Q: What does B3LYP-D4/C-PCM with no outer waters give for the [Zr(C<sub>6</sub>H<sub>5</sub>O)(OH)(H<sub>2</sub>O)<sub>6</sub>]²⁺ complex in water (dodecahedral, singlet, ligand bound by 1 phenolic O; ligand, in any protonation state: phenolate)?
A: The max. harmonic vib. freq. is 3822 cm-1.